- palladium gold tin antimonide PdAu₂Sn₂Sb₂ (C2/m), (110) surface plane, 7.9 Å thick film: AM05 E_vac − E_F 4.32 eV
- TiAl3-type TaPd₃, Nb substituting for Ta (Nb_Ta), sublattice concentration 1/9: GGA-PBEsol N(E) within ~0.4 eV of E_F 0.403 states/eV per atom
- Zr2PtNi2 (P4/mbm), (100) surface, 10.3 Å film: vdW-DF3-opt1 (remark: doubtful: it includes the strain energy of another functional's geometry) surface energy σ 2.37 J m⁻²
- Sc-V-Au compound ScVAu₄ (P4/mmm): GGA-PBEsol lowest zone-center optical phonon frequency (negative if imaginary) 67.94 1/cm
- pašavaite (Pd₃Pb₂Te₂), Pt substituting for Pd (Pt_Pd) (9-fold site), sublattice concentration 1/12: HSE06 hybrid DFT N(E) within ~0.4 eV of E_F 0.241 states/eV per atom
- As1 In2 P1(010) slab (Cm), 6.3 Å thick film: HSE12 calculated band gap 1.32 eV
- HfZrAuAg (P4mm), (110) surface, 7.3 Å film: r2SCAN meta-GGA E_vac − E_F 4.25 eV
- BaIrPtO6 (P312), neutral Pt interstitial, 27-atom cell, from the pure elements: SevenNet-0 (machine-learned potential) E_f 1.15 eV